Computed values

compound; system; functional; remark; nearest-neighbour distance of N [Å]; first-shell coordination number of N
additional N atom in a-Mo2C; mean across simulation cells, at the energetically most favorable site; DFT (r2SCAN); "a most stable site has a host atom moved to another place, and a lower one may have been missed; a learned potential made the glass"; 2.05; 5.7